Q: What does HSE06 give for monoclinic V$_2$SiTe$_4$ (space group P2$_1$/c)?
A: The calculated layer band gap is 1.42 eV.

Task: estimate the HSE06 result for MgCl2 (space group P-3m1).
Answer: calculated layer band gap 7.50 eV

Task: estimate the HSE06 result for triclinic trizinc dicitrate dihydrate (C$_{12}$H$_{14}$O$_{16}$Zn$_3$) (space group P$\bar{1}$).
Answer: calculated layer band gap 6.48 eV

Q: What does HSE06 give for hexagonal indium(II) telluride (InTe) (space group P$\bar{6}$m2)?
A: The calculated layer band gap is 2.33 eV.

Task: estimate the HSE06 result for Ir2Se2BrCl (space group Pmm2).
Answer: calculated layer band gap 0.94 eV

Task: estimate the r2SCAN+rVV10 result for monoclinic Ca(NH$_2$SO$_3$)$_2$·4H$_2$O (space group C2/c).
Answer: calculated layer band gap 5.87 eV and calculated layer least direct gap 5.98 eV

Q: What does HSE06 give for rhombohedral Sn$_2$BaAs$_2$ (space group R$\bar{3}$m)?
A: The calculated layer band gap is 1.23 eV.

Q: What does HSE06 give for GaSeF (space group Pnnm)?
A: The calculated layer band gap is 4.19 eV.

Task: estimate the HSE06 result for monoclinic MnGeS$_4$ (space group C2/m).
Answer: calculated layer band gap 1.05 eV

Q: What does HSE06 give for monoclinic palladous nitrate (Pd(NO$_3$)$_2$) (space group P2$_1$/c)?
A: The calculated layer band gap is 3.66 eV.

Task: estimate the r2SCAN+rVV10 result for rhombohedral PuAg$_3$Br$_8$ (space group R$\bar{3}$m).
Answer: calculated layer band gap 0.00 eV and calculated layer gap of one spin 1.68 eV

Task: estimate the HSE06 result for monoclinic MgAg$_2$P$_2$S$_6$ (space group C2/c).
Answer: calculated layer band gap 3.70 eV

Q: What does HSE06 give for TiBrCl (space group Pmn21)?
A: The calculated layer band gap is 2.66 eV.

Task: estimate the r2SCAN+rVV10 result for monoclinic AlMnTe$_4$ (space group P2/m).
Answer: calculated layer band gap 0.00 eV

Q: What does HSE06 give for monoclinic VPbI$_4$ (space group C2/m)?
A: The calculated layer band gap is 3.14 eV.

Task: estimate the r2SCAN+rVV10 result for rhombohedral Ga$_2$Zn$_2$SrBa$_2$ (space group R$\bar{3}$m).
Answer: calculated layer band gap 0.00 eV

Q: What does HSE06 give for monoclinic C$_4$H$_2$CuN$_2$O$_2$ (space group C2/c)?
A: The calculated layer band gap is 3.91 eV.

Q: What does HSE06 give for rhombohedral Na$_2$SeI$_6$ (space group R$\bar{3}$)?
A: The calculated layer band gap is 2.71 eV.

Task: estimate the r2SCAN+rVV10 result for Pb2Bi2Se2S3 (space group P-3m1).
Answer: calculated layer band gap 1.05 eV, calculated layer least direct gap 1.10 eV and calculated layer band gap with spin-orbit coupling 0.54 eV

Q: What does r2SCAN+rVV10 give for trigonal BiPtNi (space group P$\bar{3}$m1)?
A: The calculated layer band gap is 0.00 eV.

Task: estimate the HSE06 result for monoclinic NiTeO$_4$ (space group P2/m).
Answer: calculated layer band gap 3.13 eV

Q: What does HSE06 give for Li2C5O5·2H2O (space group C2/c)?
A: The calculated layer band gap is 2.58 eV.

Task: estimate the HSE06 result for rhombohedral Sn$_2$CaN$_2$ (space group R$\bar{3}$m).
Answer: calculated layer band gap 2.49 eV

Q: What does HSE06 give for C7H5CaNO5 (space group P21/c)?
A: The calculated layer band gap is 4.96 eV.